{"formula": "O dangling bond (backed by one Si) with Cl in place of the O near the interface of SiO2 on Si(001)", "case": "d_int = 4.0 Å (in a-SiO2, from interface #1)", "xc": "r2SCAN meta-GGA", "remark": "one site in one model; not checked against measurements", "passivation reaction energy (negative if exothermic) exchanging atoms with Cl2 molecules and O2 molecules (Fermi level at mid-gap of Si) [eV]": 0.26}